formula & symmetry & system & method & remark & calculated minimum direct energy gap [eV] \\
\hline
Rb$_2$PdH$_4$ & P4$_2$/mnm, No. 136 & (100) face, 5.8 Å film & BEEF-vdW & - & 2.695 \\
PbSnS$_2$ & P-3m1, No. 164 & (10-10) face, 8.3 Å film & HISS & doubtful: the cells may differ in a second way, such as a distortion that only some of them made, so their differences needn't come from the stated change & 0.988 \\